First-principles data

PdHf2 in I4/mmm (structure optimized with r2SCAN) was studied in r²SCAN+SOC, where its specific Sharvin conductance, (001) plane equals 0.570 ×10¹⁵ S/m², its specific Sharvin conductance, (100) plane equals 0.619 ×10¹⁵ S/m², its specific Sharvin conductance, (110) plane equals 0.601 ×10¹⁵ S/m², its specific Sharvin conductance, (101) plane equals 0.615 ×10¹⁵ S/m² and its specific Sharvin conductance, (111) plane equals 0.604 ×10¹⁵ S/m².
A native silicon interstitial in rhodium silicide in Pnma (lowest-energy non-dumbbell interstitial found, in an open site) was studied in RPBE + dilute-defect thermodynamics with r²SCAN vibrations (remark: not checked against measurements), where its log10 c_eq (per lattice site) at 400 °C, stoichiometric composition equals -18.8, its base-10 logarithm of the equilibrium number of defects per lattice site at 400 °C in off-stoichiometric material with 0.2 at.% excess rhodium equals -27.8 and its base-10 logarithm of the equilibrium number of defects per lattice site at 400 °C in off-stoichiometric material with 0.2 at.% excess silicon equals -11.1.
A pair made of fluorine in an interstitial position and hydrogen in an interstitial position in alpha-quartz silica (N↑ − N↓ equivalent to 1 μB at q = +1 and 0 μB at q = 0, higher-lying local minimum at q = +1) was studied in HSE06 (remark: one charge would lose its carrier to a band; such energies were too low in their lab check), where its vertical PL energy, conduction band electron captured by the defect at q = +1 equals 6.68 eV and its vertical photoionization energy for hole emission from charge state +1 equals 1.14 eV.
rutile TiO2 with 1 Ca for Ti and 2 Ta for Ti in 8 formula units (lowest arrangement found, stress-free, space group Cm, the ideal rutile cell's axes a ≤ b) was studied in r²SCAN+rVV10 (remark: not checked against measurements; undoped rutile TiO2 comes out much too soft; includes local shifts around the defects), where its mean polar off-centring of titanium along the a axis equals 0.072 Å, its mean Ti polar displacement ⟨u_b⟩ equals 0.072 Å and its mean Ti polar displacement ⟨u_c⟩ equals 0.046 Å.
Within r²SCAN-D4//ωB97X-D3(BJ), the gas-phase dissociative electron attachment e⁻ + ZrCp(NMe2) → ZrCp⁻ + NMe2 (remark: not checked against measurements) is found to have a thermochemical threshold E_th(0 K) of 2.96 eV.
Within transition-state theory on rev-vdW-DF2//r²SCAN+rVV10, tricarbonyl(trimethylenemethane)ruthenium adsorbed on a full inhibitor layer of acetylacetone (enol) (bound by Hacac + OH* → C5H7O2* + H2O; 2.8 per nm²), less one molecule per cell, on Cu2O(100) with a bridging OH density of 5.6 nm⁻², as a model of the native oxide on Cu (1.43 nm² periodic slab, gas held at 10 Pa) (remark: not checked against measurements; with estimated vibrations) is found to have a lg θ_eq for molecular adsorption at 250 °C, with no reactions considered of -9.5.
Within r²SCAN+rVV10, an O vacancy with added H near the interface of amorphous HfO2 on monolayer WSe2 (2.0 Å into the amorphous HfO2 from interface 1) (remark: one site in one model; the passivant doesn't stay bonded at the defect; a nearby site is lower; a lower state of another sort isn't counted; includes a wider rearrangement of the stack; an unsure charge correction; the same calculation in HSE06 missed its lab check) is found to have a defect level (+3/+1) above the valence band edge of monolayer WSe2 of 0.52 eV.
the Hf–O scission reaction between H3PO4 and a water-solvated hafnium silicate cluster (Hf(OH)3-OSi(OH)3) (3 extra explicit H2O, [etchant] = 1 M, incoming ligand coordinates to the metal first) was studied in PBE0-D3(BJ)/SMD//B3LYP-D4 (remark: this method missed its lab check; the metal has fewer neighbors than in many solids, so may react far more easily than its film; the metal may hold too few waters; ωB97M-V's barriers on metals are below measured ones; forms with a further bridge, which can be much lower, were left out), where its Δ‡G at 25 °C (greatest increase from the reactants or any preceding local minimum, counting those off the path) equals 58.7 kJ mol⁻¹ and its lg(k/s⁻¹) per bond from Eyring theory at 25 °C and c(etchant) = 1 mol/L equals 2.5.
Within r²SCAN, an O atom (bonded to 3 Ga at 1.86 to 2.05 Å) in Ga2O3 (amorphous) (sample 3, generated by quenching, no defect introduced) (remark: such values missed their lab check; a learned potential made the glass) is found to have a C_Q(¹⁷O) of 6.48 MHz and a quadrupolar asymmetry parameter η_Q of 0.16.
Within PBEsol, vacancy-compensated Li-doped ZrO2 (monoclinic, P21/c) with 6.25% Li on cation sites and 4.69% vacancies on O sites (σ = 0, single SQS configuration, Zr30Li2O61) (remark: not checked against measurements) is found to have a shortest axis of the pseudocubic unit cell of 5.139 Å, a pseudocubic lattice parameter b_pc, with a_pc ≤ b_pc ≤ c_pc of 5.172 Å and a maximum pseudocubic lattice parameter of 5.306 Å.
The band of the scissor of NH2 bonded to Al (4 modes per cell) at the reacting site after the step N-H* + HfCl4 → N-HfCl3* + HCl on AlN(10-10) passivated with one NH2 group on every outermost Al and one H atom on every outermost N (cell covering 0.9 square nanometres) was studied in PBEsol (remark: not checked against measurements; the product may have lower forms; rough, from few k-points), where its IR intensity per cell summed over both in-plane directions equals 74 km/mol.
Within LAK on r²SCAN geometries, an O atom (bonded to 3 In and 1 Zn at 2.09 to 2.18 Å) in amorphous In-Ga-Zn-O (In:Ga:Zn = 3:1:2) (sample 7, generated by quenching, no defect introduced) (remark: such values missed their lab check; a learned potential made the glass; the sign means little, as η is near 1) is found to have a C_Q(¹⁷O) of -1.50 MHz.
the product complex of the gas-phase ligand exchange WCl6 + Al(CH3)3 → W(CH3)Cl5 + Al(CH3)2Cl (singlet) was studied in ωB97X-D3(BJ), where its r(W–Cl) of the scissile bond equals 4.49 Å, its W-Cl Mayer bond order (bond broken by the reaction) equals 0.00, its r(Al–C) of the scissile bond equals 3.49 Å, its Al-C Mayer bond order (bond broken by the reaction) equals 0.00, its W–C distance (bond formed in the reaction) equals 2.11 Å and its bond order (Mayer) of the W–C bond formed on going from reactants to products equals 1.11.
Within RPBE on r²SCAN+rVV10 geometries, a tetragonal BaTiO3(001) thin film (space group P4mm) with silver (001) top and bottom electrodes shorted together (ferroelectric thickness 16 cation layers, lower face TiO2, upper face BaO, fcc silver contacts strained to match it, ideally abrupt interfaces, one domain, P toward the top contact after switching on its own from the opposite direction) (remark: not checked against measurements; carriers spilled into the film in r2SCAN+rVV10, so barriers and fields reflect a pinned band edge, not the interface) is found to have an E_z in the film (+z along the out-of-plane polarization) of 0.1 MV/cm.
Within r²SCAN with semicore states, an O atom (bonded to 4 In at 2.13 to 2.25 Å) in amorphous In-Ga-Zn-O (In:Ga:Zn = 2:1:3) (sample 1, generated by quenching, no defect introduced) (remark: such values missed their lab check; a learned potential made the glass) is found to have a C_Q(¹⁷O) of -1.59 MHz.
Within PBEsol, C11b molybdenum digermanide (structure optimized with r2SCAN) is found to have an a-axis ρ₀λ figure of merit in the constant-mean-free-path approximation of 51.5 ×10⁻¹⁶ Ω m², a ρλ along the c axis at constant λ of 25.2 ×10⁻¹⁶ Ω m² and a ρ_0λ from the directionally averaged conductivity in the constant-mean-free-path approximation of 38.2 ×10⁻¹⁶ Ω m².
cleavage of bromine from surface-bound SiBrCl3, with SiCl3 and Br both staying adsorbed, on C54-TiSi2(111) terminated by silicon was studied in optB88-vdW//rev-vdW-DF2 (remark: not checked against measurements), where its reaction energy E_rxn, non-interacting separate adsorbates equals -0.83 eV.
the reaction WO2I2(g) → WOI2(g) + O(g) was studied in PBE0-D3(BJ)//ωB97X-D3(BJ) (remark: not checked against measurements), where its bond cleavage energy at 0 K equals 6.82 eV.
lithium niobate in R3c (LiNbO3 structure, sheared on the (01-12) plane in the [01-1-1] direction, all other stresses zero) was studied in r²SCAN, where its E_strain at shear strain γ = 1.4% equals 0.5 meV/atom, its E_strain at shear strain γ = 3.5% equals 3.0 meV/atom, its E_strain at shear strain γ = 7% equals 12.2 meV/atom, its E_strain at shear strain γ = 10.5% equals 27.1 meV/atom, its E_strain at shear strain γ = 12.2% equals 36.7 meV/atom and its E_strain at shear strain γ = 14% equals 47.5 meV/atom.
Within LC-ωPBE-D3(BJ)/SMD//B3LYP-D4, NH3-assisted hydrolysis of the Si-Cl bond of Si(SiH3)3-Cl (cluster model of halogen-etched Si) in water (extra explicit waters: 3, etchant: 1 M, mechanism: associative) (remark: this method missed its lab check) is found to have a ΔG of the reactant complex vs. separated reactants (25 °C) of 25.4 kJ mol⁻¹, a Gibbs free energy change for forming the intermediate adduct from the separated reactants at 25 °C of 22.0 kJ mol⁻¹ and a free energy of the product complex with respect to the isolated reactants at 25 °C of -40.0 kJ mol⁻¹.
atomic F adsorbed on Si-terminated IrSi(011) (axes b < a < c) (1.57 nm² of surface per periodic cell) was studied in rev-vdW-DF2 (remark: the surface itself rearranges), where its work function Φ at 5.7 nm⁻² equals 6.74 eV, its mean Bader partial charge summed over each adsorbate, at 5.7 adsorbates per square nanometer equals -0.84 e, its work function Φ at 6.4 nm⁻² equals 6.84 eV and its mean Bader partial charge summed over each adsorbate, at 6.4 adsorbates per square nanometer equals -0.84 e.
Within one-shot HSE06 on r²SCAN+rVV10 orbitals and geometries, a free-standing (111) film of 5 cation layers cut from polar orthorhombic (Pca21) ZrO2 (polar axis c, at +1.5% biaxial strain, bare) (remark: not checked against measurements) is found to have a ΔE_bulk of the parent crystal at the same strain vs. the strain-free m-phase (P21/c) of 80.0 meV per cation.
the dipolar dissociation (DD) channel e⁻ + Si2H5 → H⁻ + [SiH3SiH]⁺ + e⁻ (gas phase) was studied in ωB97M-V//ωB97X-D3(BJ) (remark: not checked against measurements), where its thermochemical threshold E_th(0 K) equals 10.39 eV.
Within transition-state theory on rev-vdW-DF2//r²SCAN+rVV10, the reaction MoO2Cl2 → MoO2Cl* + Cl* at a full inhibitor layer of 3-hexyne (bound by hexyne → C6H9* + ½ H2; 3.3 per nm²), less one molecule per cell, on clean Mo(110) surface (1.54 nm² periodic slab, gas held at 10 Pa) (remark: not checked against measurements; an unconfirmed saddle; other bonds change too; with estimated vibrations) is found to have a log10(k_rev/s⁻¹) at 400 °C of 8.8.
the aqueous conversion of [AsO2(HO2)(OH)]⁻ (tetrahedral, singlet, ligand bound by 1 O, protonated at O) to [As(HO2)(OH)5]⁻ (octahedral, singlet, ligand bound by 1 O, protonated at O) (balanced by liquid water; ligand, in any protonation state: peroxide) was studied in r²SCAN-D4/SMD//B3LYP-D4 with no outer waters (remark: not checked against measurements), where its standard Gibbs free energy change at 25 °C equals 19.7 kJ mol⁻¹.
Within r²SCAN, manganese in an interstitial position in sinoite (disilicon dinitride oxide) (most stable configuration on the diffusion path) (remark: not checked against measurements) is found to have a relaxation volume of the defect with charge +2, electron chemical potential at the VBM of -10.0 Å³ and a relaxation volume for q = +2, E_F at the CBM of 11.3 Å³.
Within PW6B95-D3(BJ)//ωB97X-D3(BJ), the gas-phase abstraction MoH2Cp2 + O → MoHCp2 + OH (remark: the same calculation in ωB97M-V missed its lab check on activation energies) is found to have a ΔH‡(298 K) relative to separated reactants on the triplet surface of -124.5 kJ mol⁻¹.
Within LAK on r²SCAN geometries, a Zn atom (bonded to 4 O; 3.92 Å from the defect) at interstitial H (charge -1; as H on metal; nearest metals Zn at 1.7 Å, Zn at 1.7 Å, Zn at 2.5 Å, Zn at 2.7 Å and Zn at 2.8 Å) in indium zinc oxide (amorphous, 1 In per 3 Zn) (remark: such values missed their lab check; a learned potential made the glass; usually not the lowest form at this charge) is found to have a ⁶⁷Zn C_Q of 15.3 MHz.
CH3CHC adsorbed on Sc/Si-terminated ScSi(010) (axes c < a < b) was studied in optB88-vdW//rev-vdW-DF2 (remark: the same calculation in rev-vdW-DF2 missed its lab check), where its formation energy (reference species: CH4(g), H2(g)) equals 2.79 eV.
Within transition-state theory on rev-vdW-DF2//r²SCAN+rVV10, the reaction [C4H12NSi]H* + MoCl5 → [C4H12NSi]MoCl4* + HCl at a full inhibitor layer of bis(dimethylamino)dimethylsilane (bound by SiMe2(NMe2)2 + 2 H* → SiC4H13N* + C2H7N; 2.0 per nm²) on amorphous WO3 slab with a surface OH density of 4.1 per nm², modeling the native oxide on tungsten (1.46 nm² periodic slab, gas held at 10 Pa) (remark: not checked against measurements; a product has no bond to the surface, and might desorb; one patch of a glass that a learned potential made; other bonds change too; the reference layer relaxed to a lower form; with estimated vibrations) is found to have a log10(k_rev/s⁻¹) at 400 °C of 6.6, an Arrhenius desorption energy E_des of the gaseous product, T = 400 °C of 0.45 eV and a log10 of the desorption rate constant of the gaseous product in s⁻¹ at 400 °C of 11.4.
the surface reaction SiH2F2_ads → SiH2F_ads + F_ads on single-crystal Rh(211) was studied in harmonic transition-state theory on r²SCAN+rVV10//rev-vdW-DF2 (remark: the same calculation in rev-vdW-DF2 missed its lab check on barriers; a bond is so stretched that an adsorbate may be little more than its pieces; it probably has a faster way to split; only an estimate, as no saddle converged; the slab's lower magnetic state isn't used; a reactant or product has no intact minimum), where its lg(k_rev/s⁻¹) at 300 °C, site-normalised, unit coverages equals 13.1.
A surface Ta atom (bonded to 5 N, and to C of the adsorbate; 0.6 Å below the adsorbate-free surface's top heavy atom; one of 2 alike) beside intact adsorbed hexafluoroacetylacetone (enol) on clean (100) facet of the cubic polymorph of TaN (distorted structure) (coverage = 0.65/nm2) was studied in r²SCAN+rVV10 (remark: the thin slab distorts; the surface is metastable, as it has a lower form), where its distance from Ta to its nearest bonded N neighbour equals 2.21 Å, its length of the longest tantalum–nitrogen bond equals 2.31 Å and its surface–adsorbate Ta–C bond length equals 2.34 Å.